1. CdCu2HfSe2Te2 [Fmm2, No. 42], +1% biaxial strain in the (001) plane, other dimensions held: SevenNet-0 (machine-learned potential) energy relative to the unstrained structure 1.562 meV/atom, mean biaxial stress (tension positive) 0.875 GPa
2. indium gallium zinc oxide InGaZnO4 [R3m, No. 160], -0.5% biaxial strain in the (10-10) plane: PET-OMAD-S+D3(BJ) (machine-learned potential) energy relative to the unstrained structure 0.418 meV/atom, mean biaxial stress (tension positive) -1.177 GPa